First-principles data

We ran r2SCAN on orthorhombic Nb5Ir (Cmmm) and found that its L* is 84, its colour parameter a* is -1, its b* is 2 and its C* value in CIELAB color space is 2.
When tetragonal Y2MgPd2 (P4/mbm) is calculated with r2SCAN, the reflectivity at 450 nm is 47 %, the reflectivity at 550 nm is 54 %, the reflectivity at 633 nm is 56 % and the reflectivity at 650 nm is 58 %.